Simulation summary

We ran GGA-PBEsol on the orthorhombic AlIn2NAs2 (100) surface (space group Imm2, no. 44) (5.8 Å thick film) and found that its VBM depth below vacuum is 4.71 eV.
We ran GGA-PBEsol on the rhombohedral BAlAsBi (11-20) surface (space group R3m, no. 160) (7.9 Å thick film) and found that its VBM depth below vacuum is 4.69 eV.
We ran r2SCAN+D3(BJ) on a two-dimensional crystal of rhombohedral BiSbI6 (space group R3, no. 146) (N = 2 layers) and found that its VBM depth below vacuum is 6.35 eV.
When the trigonal SnGe2SeTe2 (11-20) surface (space group P3m1, no. 156) (4.2 Å thick film) is calculated with r²SCAN, the VBM depth below vacuum is 5.00 eV.
We ran LDA on a two-dimensional crystal of tetragonal LaOI (space group P4/nmm, no. 129) (thickness 1 layer) and found that its VBM depth below vacuum is 6.83 eV.
We ran MS2 on the tetragonal SiS2 (110) surface (7.6 Å thick film) and found that its VBM depth below vacuum is 6.94 eV.
We ran GGA-PBE on the (010) surface of beta-Ga2Se3 (space group Cc) (6.0 Å film) and found that its VBM depth below vacuum is 5.60 eV.
When the (001) surface of Ge (space group Cmcm) (13.2 Å film, hydrogen-capped) is calculated with GGA-PBE, the VBM depth below vacuum is 3.83 eV.
When a two-dimensional crystal of monoclinic ordered WS1.5Se0.5 (space group C2/m, no. 12) (thickness 1 layer) is calculated with PBE+D3(BJ) (remark: doubtful), the VBM depth below vacuum is 5.28 eV.
When the (11-20) surface of CaAlAs (space group P3m1) (7.9 Å film) is calculated with r²SCAN, the VBM depth below vacuum is 3.34 eV.
When a two-dimensional crystal of monoclinic SnPbO2 (space group P21/m, no. 11) (thickness 1 layer) is calculated with GGA-PBEsol, the VBM depth below vacuum is 4.50 eV.
When the wurtzite BP (10-10) surface (11.0 Å thick film) is calculated with GGA-PBEsol, the VBM depth below vacuum is 4.99 eV.
When the rhombohedral ordered PbS0.5Se0.5 (11-20) surface (space group R-3m, no. 166) (4.2 Å thick film) is calculated with GGA-PBEsol, the VBM depth below vacuum is 4.83 eV.
We ran HSE06@PBE on the monoclinic K5RbCl6 (010) surface (space group C2/m, no. 12) (13.4 Å thick film) and found that its VBM depth below vacuum is 6.87 eV.
When ZnS (phase not stated) is measured, the ionisation energy is 7.5 eV (photothreshold). When the wurtzite ZnS (10-10) surface (9.7 Å thick film) is calculated with LDA, the VBM depth below vacuum is 6.07 eV.
We ran GGA-PBEsol on the orthorhombic ordered Sn0.5Ge0.5O2 (100) surface (space group Cmmm, no. 65) (12.9 Å thick film) and found that its VBM depth below vacuum is 8.00 eV.